formula; symmetry; case; method; remark; result
LiNbO3-type ZnTiO3; R3c; Mo substituting for Ti, 1 in 8; DFT-r2SCAN; -; total spin magnetic moment of the cell 2 μ_B
zincblende magnesium selenide; -; Mg-site Mo, 1 in 27; DFT-PBEsol; -; "total spin magnetic moment of the cell 4 μ_B; highest spin moment of any atom 2.610 μ_B"
Mg2HfTi3O10; Cm; Ti-site vanadium (site 3 of 3), 11.1% V; DFT-r2SCAN; -; "total spin magnetic moment of the cell 1 μ_B; highest spin moment of any atom 0.791 μ_B"
Ba3NiO4; R-3c; Ba-site Cs, 1 in 12; DFT-PBEsol; -; "total spin magnetic moment of the cell 9 μ_B; highest spin moment of any atom 1.349 μ_B"
K3SiTe3; C2/m; Si-site B, 1 in 4; DFT-PBEsol; doubtful: the moment doesn't fit the electron count, so bands are partly filled on this k-mesh; "total spin magnetic moment of the cell 0.750 μ_B; highest spin moment of any atom 0.079 μ_B"
CaCoTeO6; P312; neutral Li interstitial, 27-atom cell; DFT-r2SCAN; -; total spin magnetic moment of the cell 2 μ_B
InGa5PAs5; P2; Ga-site Fe (site 2 of 3), 1 in 10; r²SCAN+rVV10; -; "total spin magnetic moment of the cell 4.991 μ_B; highest spin moment of any atom 3.610 μ_B"
CsNa2TaS4; I-42m; Na-site Cd, 1 in 8; DFT (LDA); doubtful; "total spin magnetic moment of the cell 0.000 μ_B; highest spin moment of any atom 0.000 μ_B"
Li3BrI2; Imm2; I-site Se, 1 in 18; DFT-PBEsol; -; "total spin magnetic moment of the cell 1 μ_B; highest spin moment of any atom 0.491 μ_B"
K2SO3 (potassium sulphite); P-3m1; K-site Ra (site 3 of 3), 1 in 12; HISS; -; "total spin magnetic moment of the cell 1 μ_B; highest spin moment of any atom 0.089 μ_B"
Ag2CO3 (silver(I) carbonate); P2_1/m; Ag-site Ir, 12.5% Ir; DFT-PBEsol; doubtful; "total spin magnetic moment of the cell 0.425 μ_B; highest spin moment of any atom 0.211 μ_B"
CdMn2Br6; -; neutral Br vacancy in a sheet, 36-atom cell; DFT-r2SCAN; -; "total spin magnetic moment of the cell 39 μ_B; highest spin moment of any atom 4.470 μ_B"
Hf3PtS8; C2/m; S-site As (site 3 of 4), 1 in 24; r²SCAN+D3(BJ); -; "total spin magnetic moment of the cell 1 μ_B; highest spin moment of any atom 0.381 μ_B"
LaMnSiN; P4/nmm; Mn-site Fe, 1 in 8; HSEsol; -; "total spin magnetic moment of the cell 23.62 μ_B; highest spin moment of any atom 3.477 μ_B"
ScAl2N3; P-6m2; neutral Al vacancy defect (site 3 of 3), 48-atom cell; DFT (LDA); doubtful: the moment doesn't fit the electron count, so bands are partly filled on this k-mesh; "total spin magnetic moment of the cell 1.685 μ_B; highest spin moment of any atom 0.219 μ_B"
rutile-type iridium dioxide; -; Ir-site vanadium, 1 in 8; DFT (LDA); doubtful; total spin magnetic moment of the cell 0.757 μ_B
AgC4N3 (silver(I) tricyanomethanide); Ima2; Ag-site Hg, 1 in 4; rVV10; doubtful; "total spin magnetic moment of the cell 0.333 μ_B; highest spin moment of any atom 0.099 μ_B"
Li2CoSnS4; Pc; Bi substituting for Co, 1 in 4; r²SCAN+rVV10; -; "total spin magnetic moment of the cell 8 μ_B; highest spin moment of any atom 2.433 μ_B"
CaY2Se4; P2/m; Se-site As (4-fold site), 1 in 16; DFT-PBEsol; -; "total spin magnetic moment of the cell 1 μ_B; highest spin moment of any atom 0.413 μ_B"
alpha-cristobalite germanium oxide; -; Ge-site Co, 1 in 8; DFT-r2SCAN; -; "total spin magnetic moment of the cell 5 μ_B; highest spin moment of any atom 3.141 μ_B"
Ba2LaRuO6; P-1; neutral La-on-Ba antisite, 30-atom cell; r²SCAN+rVV10; not the ground state; "total spin magnetic moment of the cell 8 μ_B; highest spin moment of any atom 1.664 μ_B"
FeCo14Ge; P4/mmm; neutral Co vacancy defect (site 2 of 5), 32-atom cell; HSE03; -; "total spin magnetic moment of the cell 56.62 μ_B; highest spin moment of any atom 3.315 μ_B"
Tl2InTiCl6; R-3; Ti-site Mn, 1 in 4; PBEsol+U; -; "total spin magnetic moment of the cell 7 μ_B; highest spin moment of any atom 4.580 μ_B"
montroydite (mercury oxide); Pnma; Hg-site Fe, 1 in 16; TASK; doubtful: the moment doesn't fit the electron count, so bands are partly filled on this k-mesh; "total spin magnetic moment of the cell 4.962 μ_B; highest spin moment of any atom 4.107 μ_B"